{"formula": "ScInSi2O7", "sg": "C2", "xc": "r2SCAN+rVV10", "average electron effective mass [m₀]": 0.53}
{"formula": "Mg2PBr", "sg": "R3m", "case": "-3% biaxial strain in the (11-20) plane", "xc": "DFT (PBEsol)", "remark": "doubtful: the gap is so narrow that the bands may be inverted", "average electron effective mass [m₀]": 0.15}
{"formula": "PZT 50/50", "sg": "I4/m, #87", "xc": "r2SCAN meta-GGA", "remark": "doubtful", "average electron effective mass [m₀]": 0.84}
{"formula": "α-Si3N4", "sg": "P31c", "xc": "DFT-LDA", "average electron effective mass [m₀]": 0.71, "experiment": "Si3N4 (amorphous): electron mass = 0.5 m_e (film, approximate value)"}